Simulation summary

We ran r²SCAN on tetragonal Ca₈ClP₅ in I4̄ and found that its electron mass m* in the basal (ab) plane is 2.7 m0 and its electron effective mass along c is 0.58 m0.
We ran r2SCAN+rVV10 on C5H4MgN2O5 in P21 and found that its effective mass m_n* for electrons 6° away from [101̄] is 4.4 m0, its effective mass m_n* for electrons 4° away from [101] is 12 m0 and its m_e*[010] is 23 m0.
We ran r2SCAN+U+rVV10 on trigonal rubidium thallium molybdenum bromide RbTlMoBr₆ in P3̄1c and found that its electron mass m* in the basal (ab) plane is 5.3 m0 and its electron effective mass along c is 5.4 m0.
When orthorhombic CdMg₂Se₂Te in Cmc2₁ is calculated with r2SCAN+rVV10, the electron effective mass along c is 0.19 m0, the effective mass of electrons along the crystallographic a axis is 0.19 m0 and the m_e*[010] is 0.20 m0.